Computed values

According to ωB97X-D3(BJ), the gas-phase ligand exchange Hf(N(CH3)2)3Cp + AlH3 → HfH(N(CH3)2)3 + AlH2Cp has a length of the first reactant's hafnium–carbon bond undergoing reaction of 2.51 Å, a MBO(Hf–C) for the reacting bond in the first reactant of 1.60, a q(Hf) (Hirshfeld, reactant 1) of 0.63 e, a length of the reacting Al–H bond in the second reactant of 1.59 Å, a Mayer bond order of the second reactant's reacting aluminum–hydrogen bond of 0.95 and a q_Hirshfeld(Al) in reactant 2 of 0.49 e. According to rev-vdW-DF2, the reaction MoO2(acac)2* → MoO2(CH3C(O)CC(CH3)O)(acac)* + H* on Mo(110) precovered with 14.3 Zn per nm² (1.75 nm² cell, acac: acetylacetonate) (remark: this method missed its lab check on clean surfaces' barriers) has an Ea from the adsorbed reactant of 2.07 eV and an apparent activation energy relative to the gas-phase reactant of 0.39 eV. At the DFT-r2SCAN level, the 12 O atoms (those within 4 Å of the defect) at interstitial H (charge -1; as H on metal; nearest metals Ga at 1.6 Å, Ga at 2.1 Å, In at 3.1 Å, Ga at 3.3 Å and Ga at 3.4 Å) in amorphous In-Ga-Zn-O (In:Ga:Zn = 1:4:1) (remark: not checked against measurements; a learned potential made the glass; usually not the lowest form at this charge; includes a lasting rearrangement of the glass; without the cell's charged background, about 0.2 eV higher per unit of positive charge) shows a mean initial-state O 1s core-level shift (CLS) in binding energy vs. the same atoms without the defect of -0.04 eV. According to LAK on r2SCAN geometries, an O atom (bonded to 3 Ga; 3.81 Å from the defect) at an O vacancy holding two H (charge +2; as one H on metal and a hydroxyl; the missing O was bonded to 3 Ga; nearest metals Ga at 1.9 Å, Ga at 2.3 Å, Ga at 2.5 Å, Ga at 2.7 Å and Ga at 2.9 Å) in amorphous Ga2O3 (remark: such values missed their lab check; a learned potential made the glass) has an oxygen-17 quadrupolar coupling C_Q of 4.65 MHz.